Simulation summary

| Formula | Space group | Theory | Electronic density of states near the Fermi level (within about 0.4 eV) [states/eV per atom] |
|---|---|---|---|
| monoclinic NbWMoSe6 | No. 8 | rev-vdW-DF2 | 0.387 |